Computed values

With ωB97X-D3(BJ), we obtain for an intermediate of the gas-phase ligand exchange MoI4 + Al(CH3)2Cl → MoClI3 + Al(CH3)2I (triplet, with both the old and the new bonds) a Al-I distance (bond that the reaction forms) of 2.70 Å and a Al-I Mayer bond order (bond that the reaction forms) of 0.45.
With ωB97X-D3(BJ), we obtain for the product complex for the gas-phase ligand-exchange reaction MoO2I2 + Al(CH3)3 → MoO2(CH3)I + Al(CH3)2I (singlet spin state) a Al-I distance (bond that the reaction forms) of 2.70 Å and a Al-I Mayer bond order (bond that the reaction forms) of 0.43.
Calculations on the reactant complex of the gas-phase ligand exchange MoO2I2 + Al(CH3)3 → MoO2(CH3)I + Al(CH3)2I (singlet) with ωB97X-D3(BJ) yield a Al-I distance (bond that the reaction forms) of 4.89 Å and a Al-I Mayer bond order (bond that the reaction forms) of 0.00.
Calculations on the product complex for the gas-phase ligand-exchange reaction MoO2I2 + AlH(CH3)2 → MoH(O)2I + Al(CH3)2I (singlet spin state) with ωB97X-D3(BJ) yield a Al-I distance (bond that the reaction forms) of 2.76 Å and a Al-I Mayer bond order (bond that the reaction forms) of 0.34.